We ran DFT-LDA on a (001)-oriented surface of monoclinic PdSb$_2$ (C2/c, monoclinic) (12.0 Å film) and found that its workfunction is 4.76 eV.

When a (110)-oriented surface of tetragonal Hf$_2$TiCN$_2$ (I4/mmm, tetragonal) (8.9 Å film) is calculated with GGA-PBE, the workfunction is 2.66 eV.